DFT results

180° domain boundary on (11-20) in wurtzite MgTe, armchair-type inversion domain boundary (IDB)
functional: HSE06 on r2SCAN+rVV10 geometries
remark: not checked against measurements
domain wall formation energy per unit area: 74.1 mJ/m²
domain-wall motion barrier per unit wall area: 83.0 mJ/m²

180° ferroelectric domain wall on (110) in tetragonal BaTiO3, -0.5% biaxial strain, ⊥ P_s
functional: PBEsol
remark: not checked against measurements
domain wall formation energy per unit area: 13.2 mJ/m²
domain-wall motion barrier per unit wall area: 22.6 mJ/m²
polarization change across the domain wall: 74.4 μC/cm2

180° wall with an (010) wall plane in the polar o-phase (Pca2_1) of HfO2, -2% biaxial strain across the polar axis, wall with polar layers in register and the tetragonal pattern reversed (locally Pbca)
functional: LDA on r2SCAN+rVV10 geometries
remark: not checked against measurements
domain wall formation energy per unit area: -74.7 mJ/m²
barrier for the whole wall to move one step with oxygen crossing the cation plane: 230.6 mJ/m²

180° domain boundary on (11-20) in wurtzite Ga0.875Sc0.125N, armchair IDB, one randomly generated alloy supercell, N = 240 sites
functional: HSE06 on r2SCAN+rVV10 geometries
remark: not checked against measurements
domain wall formation energy per unit area: 307 mJ/m²
average barrier to domain-wall displacement by one step with the wall constrained to stay planar: 275 mJ/m²

180° domain boundary on (21-30) in wurtzite AlN, kinked IDB*, kink spacing 2½ cells, migrating by kink motion, -1% biaxial strain perpendicular to the polar axis
functional: HSE06 on r2SCAN+rVV10 geometries
remark: not checked against measurements
domain wall formation energy per unit area: 296.9 mJ/m²
domain-wall motion barrier per unit wall area: 219.8 mJ/m²

the 180° domain wall on (010) in polar orthorhombic (Pca21) Hf0.5Zr0.5O2, with the tetragonal pattern kept and the polar layers in register, cations ordered in planes that alternate along c
functional: r2SCAN+rVV10
remark: not checked against measurements
domain wall formation energy per unit area: 368.6 mJ/m²
barrier for rigid one-step wall motion, O staying in its cation tetrahedron: 42.5 mJ/m²
critical field for rigid domain-wall motion at 0 K with oxygen remaining in its cation tetrahedron: 2.9 MV/cm
ΔP across the domain wall with O confined to its cation tetrahedron: 107.8 μC/cm2
domain-wall expansion (wall-normal): 9 pm

180° domain boundary on (21-30) in wurtzite BeO, kinked IDB*, kink spacing 2½ cells, migrating by kink motion, +2% biaxial strain perpendicular to the polar axis
functional: r2SCAN
remark: not checked against measurements
domain wall formation energy per unit area: 221.7 mJ/m²
domain-wall motion barrier per unit wall area: 175.1 mJ/m²
polarization change across the domain wall: 237.2 μC/cm2

180° domain boundary on (31-40) in wurtzite BN, kinked IDB*, kink spacing 3½ cells, migrating by kink motion, -2% biaxial strain perpendicular to the polar axis
functional: PBEsol
remark: not checked against measurements
domain wall formation energy per unit area: 996.6 mJ/m²
domain-wall motion barrier per unit wall area: 478.7 mJ/m²
polarization change across the domain wall: 441.7 μC/cm2